DFT results

Task: estimate the GW (G0W0 from PBE) result for WMoSe$_3$Te (P3m1, #156) (-2.25% uniaxial strain along [11-20], other dimensions held) (remark: doubtful).
Answer: calculated smallest direct gap 1.341 eV